Computed values

We ran DD-PBE0 on HSE06 geometries on a N–Li defect pair (N_O–Li_i) in monoclinic hafnium oxide (charge +1, spin 1/2, on the O site with 3 Hf at a mean 2.08 Å, about C1 symmetry, nucleus: Hf with 6 O at 2.07 to 2.23 Å, 1 N at 2.15 Å and 1 Li at 2.46 Å, 2.15 Å from the atom with the most spin) (remark: this charge is never the stable one) and found that its site spin magnetisation (Voronoi-cell integration) is -0.005 electrons.